First-principles data

When recoil-free γ-ray resonance absorption by ruthenium-99 in BrCl₆HRu (space group C2) is calculated with r²SCAN+rVV10, the Ru isomer shift δ (vs. Ru metal) is -0.38 mm/s, the Ru Mössbauer quadrupole coupling constant e²qQ is 1.11 mm/s, the electric field gradient (EFG) V_zz at ruthenium nuclei is 14.3 ×10²¹ V/m² and the EFG asymmetry (Ru) is 0.92.

When recoil-free γ-ray resonance absorption by ruthenium-99 in AsLaRu₂Si (space group I4mm) is calculated with r2SCAN, the Ru isomer shift δ (vs. Ru metal) is -0.44 mm/s, the Ru Mössbauer quadrupole coupling constant e²qQ is -0.20 mm/s, the electric field gradient (EFG) V_zz at ruthenium nuclei is -2.57 ×10²¹ V/m² and the EFG asymmetry (Ru) is 0.44.

When the 99Ru Mössbauer spectrum of Sr6Ni2RuO12 (space group C2/m) is calculated with r2SCAN, the Ru isomer shift δ (vs. Ru metal) is 0.13 mm/s, the Ru Mössbauer quadrupole coupling constant e²qQ is -0.33 mm/s, the electric field gradient (EFG) V_zz at ruthenium nuclei is -4.21 ×10²¹ V/m² and the EFG asymmetry (Ru) is 0.08.

We ran r2SCAN on recoil-free γ-ray resonance absorption by ruthenium-99 in La₇Pt₄Ru (space group Cm) and found that its Ru isomer shift δ (vs. Ru metal) is 0.34 mm/s, its Ru Mössbauer quadrupole coupling constant e²qQ is 0.25 mm/s, its electric field gradient (EFG) V_zz at ruthenium nuclei is 3.22 ×10²¹ V/m² and its EFG asymmetry (Ru) is 0.45.